Simulation summary

According to r²SCAN+U, CoW(PO4)2 (P21/m) has a shear modulus of 37.1 GPa, a Young's modulus of 91.9 GPa, a Poisson ratio of 0.24, a density of 5.05 g/cm³, a hydrostatic bulk modulus of 56.8 GPa and a universal anisotropy index of 0.86.

At the r²SCAN level, TiNiSi-type LaPdSn shows a shear modulus of 28.9 GPa, a Young's modulus of 77.3 GPa, a Poisson ratio of 0.34, a density of 8.20 g/cm³, a hydrostatic bulk modulus of 80.2 GPa and a universal anisotropy index of 0.40.

At the r²SCAN level, Pt5Ge (C2/m) shows a shear modulus of 27.0 GPa, a Young's modulus of 78.0 GPa, a Poisson ratio of 0.44, a density of 18.9 g/cm³, a hydrostatic bulk modulus of 220 GPa and a universal anisotropy index of 13.

According to r²SCAN, Ir2ZrSi (Cmcm) has a shear modulus of 102 GPa, a Young's modulus of 269 GPa, a Poisson ratio of 0.32, a density of 13.5 g/cm³, a hydrostatic bulk modulus of 246 GPa and a universal anisotropy index of 0.68.

At the r²SCAN level, MnCo3Si4 (R3) shows a shear modulus of 140 GPa, a Young's modulus of 349 GPa, a Poisson ratio of 0.25, a density of 6.61 g/cm³, a hydrostatic bulk modulus of 229 GPa and a universal anisotropy index of 0.03.

According to r²SCAN, Sr4(BO3)2(O2) (P-1) has a shear modulus of 27.1 GPa, a Young's modulus of 71.0 GPa, a Poisson ratio of 0.31, a density of 4.00 g/cm³, a hydrostatic bulk modulus of 56.9 GPa and a universal anisotropy index of 0.80.

According to r²SCAN+rVV10, RbThSe2F (P21/m) has a shear modulus of 11.3 GPa, a Young's modulus of 29.7 GPa, a Poisson ratio of 0.31, a density of 5.36 g/cm³, a hydrostatic bulk modulus of 24.2 GPa and a universal anisotropy index of 2.5.

At the r²SCAN+rVV10 level, C12H40As2Mn3N8S8 (P-1) shows a shear modulus of 5.5 GPa, a Young's modulus of 14.7 GPa, a Poisson ratio of 0.33, a density of 1.90 g/cm³, a hydrostatic bulk modulus of 13.6 GPa and a universal anisotropy index of 3.4.